DFT results

Formula  Symmetry  Case  experiment  Method  Result
MgPtI6  P312  -  -  optB86b-vdW  volumetric mass density 5.61 g/cm³
tetragonal Cu<sub>2</sub>TlGa<sub>5</sub>  P4/nmm  -  -  DFT (r2SCAN)  volumetric mass density 7.68 g/cm³; signed distance to the hull of all other phases (positive above) 43 meV per atom; energy of cohesion 3.04 eV/atom; N(E<sub>F</sub>) 0.33 per eV per atom
hexagonal SrRh<sub>6</sub>SiSb<sub>3</sub>  P-6m2  -  -  DFT (r2SCAN)  volumetric mass density 9.54 g/cm³; signed distance to the hull of all other phases (positive above) -9 meV per atom; energy of cohesion 4.94 eV/atom; N(E<sub>F</sub>) 0.36 per eV per atom
rhombohedral HgMnBr<sub>4</sub>  R-3m  -  -  r2SCAN+U+rVV10  volumetric mass density 5.65 g/cm³; signed distance to the hull of all other phases (positive above) 15 meV per atom
Cu2WSe4  I-42m  -  -  DFT (r2SCAN)  volumetric mass density 5.99 g/cm³; signed distance to the hull of all other phases (positive above) -33 meV per atom; energy of cohesion 4.10 eV/atom
tetragonal PdPt<sub>4</sub>InSi  P4/mmm  -  -  DFT (r2SCAN)  volumetric mass density 15.44 g/cm³; signed distance to the hull of all other phases (positive above) -26 meV per atom; energy of cohesion 5.48 eV/atom; N(E<sub>F</sub>) 0.33 per eV per atom
Sn2Ni2Tb  P4/nmm, #129  -  -  DFT (r2SCAN)  volumetric mass density 8.94 g/cm³; N(E<sub>F</sub>) 0.542 per eV per atom
triclinic BeCN<sub>2</sub>  P1  -  -  r2SCAN+rVV10  volumetric mass density 2.30 g/cm³; signed distance to the hull of all other phases (positive above) -85 meV per atom; energy of cohesion 5.92 eV/atom
CNO5ReTi  Cm, #8  -  -  r2SCAN+rVV10  volumetric mass density 4.31 g/cm³; signed distance to the hull of all other phases (positive above) 467 meV per atom; energy of cohesion 5.87 eV/atom; N(E<sub>F</sub>) 0.16 per eV per atom
tetragonal YRu<sub>2</sub>P<sub>2</sub>  I4/mmm  -  -  DFT (r2SCAN)  volumetric mass density 7.52 g/cm³; signed distance to the hull of all other phases (positive above) -24 meV per atom; energy of cohesion 5.83 eV/atom; N(E<sub>F</sub>) 0.38 per eV per atom
monoclinic Cs<sub>3</sub>H(SH)<sub>2</sub>  C2  -  -  r2SCAN+rVV10  volumetric mass density 3.61 g/cm³; signed distance to the hull of all other phases (positive above) 68 meV per atom; energy of cohesion 2.71 eV/atom
orthorhombic Ti<sub>2</sub>NbSb  Ama2  -  -  DFT (r2SCAN)  volumetric mass density 7.16 g/cm³; signed distance to the hull of all other phases (positive above) 5 meV per atom; energy of cohesion 5.00 eV/atom; N(E<sub>F</sub>) 0.81 per eV per atom
cubic Cs<sub>2</sub>LiScF<sub>6</sub>  Fm-3m  -  -  DFT (r2SCAN)  volumetric mass density 4.44 g/cm³; signed distance to the hull of all other phases (positive above) 36 meV per atom; energy of cohesion 4.78 eV/atom
monoclinic potassium triiodide  C2/m  -  -  rev-vdW-DF2  volumetric mass density 4.02 g/cm³
NaAuSe  Cmcm  -  -  r2SCAN+rVV10  volumetric mass density 6.92 g/cm³; signed distance to the hull of all other phases (positive above) 27 meV per atom; energy of cohesion 3.22 eV/atom
Li3Ir2Sn3  R3m  -  -  DFT (r2SCAN)  volumetric mass density 9.65 g/cm³; energy of cohesion 4.00 eV/atom; N(E<sub>F</sub>) 0.37 per eV per atom
orthorhombic scandium oxyiodide  Pmmn  -  -  rev-vdW-DF2  volumetric mass density 4.52 g/cm³; signed distance to the hull of all other phases (positive above) 21 meV per atom
trigonal CaSbI<sub>2</sub>  P-3m1  -  -  rev-vdW-DF2  volumetric mass density 4.48 g/cm³; signed distance to the hull of all other phases (positive above) 47 meV per atom
rhombohedral La<sub>2</sub>CF  R-3m  -  -  DFT (PBEsol)  volumetric mass density 6.78 g/cm³; N(E<sub>F</sub>) 0.37 per eV per atom
La4Pd12Sb  Im-3m  no spin  -  DFT (r2SCAN)  volumetric mass density 9.86 g/cm³; energy of cohesion 4.83 eV/atom; N(E<sub>F</sub>) 0.226 per eV per atom
rhombohedral platinum diselenide  R-3m  -  PtSe2 (P-3m1): density 9.53 g/cm³  r2SCAN+D4  volumetric mass density 8.56 g/cm³; signed distance to the hull of all other phases (positive above) 7 meV per atom
2H-molybdenum sulfide selenide  -  -  -  r2SCAN+rVV10  volumetric mass density 5.95 g/cm³; energy of cohesion 4.79 eV/atom
triclinic KTlWO<sub>4</sub>  P-1  -  -  DFT (r2SCAN)  volumetric mass density 6.09 g/cm³; signed distance to the hull of all other phases (positive above) 0 meV per atom; energy of cohesion 5.25 eV/atom
orthorhombic HfZnGaAl  Pmmm  -  -  DFT (r2SCAN)  volumetric mass density 8.73 g/cm³; signed distance to the hull of all other phases (positive above) 2 meV per atom; energy of cohesion 3.99 eV/atom; N(E<sub>F</sub>) 0.22 per eV per atom